Simulation summary

When hydrogen loss from adsorbed CH<sub>3</sub>CH(CH<sub>3</sub>)OH (CH<sub>3</sub>CH(CH<sub>3</sub>)OH* → CH<sub>3</sub>C(CH<sub>3</sub>)OH* + H*) on the Rh(111) slab carrying 1.9 preadsorbed C5H4Me groups per nm² (1.57 nm² cell) is calculated with harmonic transition-state theory on optB88-vdW//rev-vdW-DF2 (remark: the same calculation in rev-vdW-DF2 missed its lab check on clean surfaces' barriers; may be too fast, as any rise to the separated fragments isn't counted), the log10 of the rate constant of the forward reaction in s⁻¹ at 200 °C is 5.1, the log10 of the rate constant of the forward reaction in s⁻¹ at 300 °C is 6.4 and the log10 of the rate constant of the forward reaction in s⁻¹ at 400 °C is 7.4. We ran r²SCAN+rVV10 on an isolated W adatom on Mo(110) with 25% Ir in the top layer (remark: this method missed its lab check on metal adatoms; the added element's arrangement is assumed) and found that its E<sub>ads</sub> (vs. isolated atom, negative = bound) is -6.861 eV. When NbF<sub>5</sub>* on NbSi<sub>2</sub>(10-12) (Si-terminated) with 9.8 H per nm² pre-adsorbed (1.53 nm² cell) is calculated with optB88-vdW//rev-vdW-DF2 (remark: the same calculation in rev-vdW-DF2 missed its lab check on clean surfaces; it may split as it lands; a ligand has nearly left the adsorbed molecule; it binds differently on the clean surface), the change in E<sub>ads</sub> with respect to the pristine surface (positive = less strongly bound) is 0.12 eV. When B on Ge's site next to Sb on Si's site in zinc-blende SiGe [F-43m] (an ordered alloy, charge 0, C3v symmetry, atom: the defect's B, with 3 Si and 1 Sb as neighbours) is calculated with r2SCAN, the single-atom spring constant k<sub>max</sub> along the stiffest direction with all other atoms clamped is 13.0 eV/Å², the second-largest eigenvalue of the single-atom Hessian (all other atoms frozen) is 13.0 eV/Å² and the on-site IFC (softest axis, other atoms fixed) is 9.80 eV/Å². When an In atom (bonded to 5 O; 3.07 Å from the defect) at an O vacancy with one H 2.1 Å away (charge -1; as H on metal; the missing O was bonded to 2 Ga and 1 Zn; the metals nearest to the vacant site are Ga at 1.4 Å, Ga at 1.4 Å, Zn at 2.1 Å, In at 3.1 Å and Zn at 3.1 Å) in amorphous indium gallium zinc oxide with an atomic ratio of In:Ga:Zn = 1:1:2 is calculated with HSE06 on r²SCAN geometries (remark: such values missed their lab check, which had only other elements; a learned potential made the glass; metals trap two of the electrons, and in HSE06 such forms are almost never as stable as charge +1), the ¹¹⁵In nuclear quadrupole coupling constant (C_Q) is -341 MHz. We ran ωB97X-D3(BJ) on gaseous BCl2(hmds) (name: (bis(trimethylsilyl)amino)dichloroborane) and found that its zero-point vibrational energy is 6.505 eV. When Sn on N's site in TiN [Fm-3m] (rich limits set by the pure elements or spontaneous vacancies, ignoring other compounds) is calculated with PBEsol on r²SCAN geometries (remark: not checked against measurements), the solution energy of Sn under Ti-rich conditions, relative to bulk Sn is 8.54 eV and the solution energy of Sn under N-rich conditions, relative to bulk Sn is 11.08 eV. We ran PBEsol on the polar Pca2₁ phase of HfO<sub>2</sub> with 6.25 cat.% Pr and compensating vacancies on 1.56% of O sites (stress-free, one quasi-random Hf30Pr2O63 cell, uniform polarization reversal with oxygen crossing the cation planes, through Pbcm) (remark: not checked against measurements) and found that its barrier height for polarization switching is 153.7 meV per formula unit, its ΔE between final and initial polarization states, E<sub>final</sub> − E<sub>initial</sub>, with dopants kept on their original sites is 4.7 meV per formula unit and its P<sub>s</sub> along c (ΔP/2) is 66.6 μC/cm2. We ran HSE06 on r²SCAN geometries on an O atom (bonded to 3 In at 2.04 to 2.12 Å) in a-InZnO (In:Zn = 5:1) (defect-free, quenched sample 3) (remark: such values missed their lab check; a learned potential made the glass) and found that its ¹⁷O quadrupole coupling constant (C_Q) is 5.03 MHz. We ran r2SCAN on vanadium (V, which isn't a vacancy) on Al's site in zinc-blende AlP [F-43m] and found that its minimum V–P interatomic distance in charge state +1 is 2.35 Å, its off-center distance of the V dopant, charge state +1 is 0.06 Å, its minimum V–P interatomic distance in charge state 0 is 2.39 Å, its off-center distance of the V dopant, charge state 0 is 0.05 Å, its minimum V–P interatomic distance in charge state -1 is 2.42 Å and its off-center distance of the V dopant, charge state -1 is 0.08 Å. We ran ωB97M-V/SMD//B3LYP-D4 on the first intermediate in the aqueous cleavage of the Si-N bond of Si(NH2)(OH)2-NHSiH3 (a cluster model of silicon nitride) by HF with H3PO4 (3 further explicit waters, etchant at 1 mol/L, its parts already together, associative path; at this point: adduct) and found that its Si-N Wiberg bond order (bond to the leaving group) is 0.79, its partial charge on the central Si from IAO population analysis is 1.80 e and its leaving N atom charge (IAO) is -1.18 e. We ran optB88-vdW//rev-vdW-DF2 on the reaction 3 Al(N(CH3)2)3(g) + 2 NiCp(NO)(g) + 9/2 H2(g) → Ni2Al3(s) + 2 CpH(g) + 3 HN(CH3)2(g) + 6 CH3NCH2(g) + 2 NH3(g) + 2 H2O(g) (remark: this method missed its lab check, putting depositions too far uphill) and found that its E<sub>elec</sub>(products) − E<sub>elec</sub>(reactants) is 0.51 eV, its reaction free energy at 200 °C with each gas at 1 bar is -4.12 eV, its reaction free energy at 300 °C with each gas at 1 bar is -5.13 eV and its reaction free energy at 400 °C with each gas at 1 bar is -6.12 eV.